Calculated properties

* pristine α-Al2O3(0001), surface Al atom (bonded to 3 O, and to Cl of the adsorbate; 0.2 Å above the adsorbate-free surface's top heavy atom) beside intact adsorbed Cl2, surface coverage 0.73 nm⁻²: PBEsol ΔSCF on r2SCAN+rVV10 geometries (remark: its lab check passed, but had no case like this; at best metastable, as a reacted form is lower) Al 2p3/2 CLS relative to the substrate component 0.29 eV
* bare AlN(10-10) surface, surface Al atom (bonded to 3 N, and to O of the adsorbate; 0.1 Å above the adsorbate-free surface's top heavy atom) beside intact adsorbed acetylacetone (enol), surface coverage 1.08 nm⁻²: HSE06 ΔSCF on r2SCAN+rVV10 geometries (remark: its lab check passed, but had no case like this; at best metastable, as a reacted form is lower) Al 2p3/2 CLS relative to the substrate component 0.93 eV